Computed values

C2H6(a) → 2 CH3(a) over Ru(10-15) / r2SCAN+rVV10//rev-vdW-DF2 (remark: not checked against measurements) / energy change of the surface reaction, each species adsorbed on its own: -0.66 eV
breakup of the adsorbed Rh(hfac)(CO) complex into surface-bound Rh(CO) and hfac fragments on the rhodium (211) surface, hfac: hexafluoroacetylacetonate / optB88-vdW//rev-vdW-DF2 (remark: this method puts whole depositions too far uphill) / energy change of the surface reaction, each species adsorbed on its own: 0.01 eV
a-SiO2 with an OH site density of 4.1 sites/nm², reaction O-H* + Ru(tmm)(CO)3 → O-Ru(CO)3(tmm·H)* (Ru(tmm)(CO)3 = tricarbonyl(trimethylenemethane)ruthenium) at a full inhibitor layer of methanesulfonic acid (bound by MeSO3H + OH* → CH3SO3* + H2O; 3.4 per nm²), less one molecule per cell,, 1.45 nm² periodic slab model / HSE06-D3(BJ)//r2SCAN+rVV10 (remark: not checked against measurements; one patch of a glass that a learned potential made; the slab has a lower form) / reaction energy from the separated reactants to the adsorbed products: -0.04 eV
H2* + Br* → HBr* + H* on Mo(110) / RPBE//rev-vdW-DF2 (remark: not checked against measurements) / energy change of the surface reaction, each species adsorbed on its own: 1.53 eV